ruthenium (Fm-3m, #225), sheared along [100] on (001), cell otherwise free to relax by r2SCAN (remark: past the first instability in r2SCAN) → smallest ruthenium–ruthenium separation at maximum stress between atoms that were neighbours at zero strain 2.51 Å, length of the longest original Ru–Ru bond at the stress maximum 3.07 Å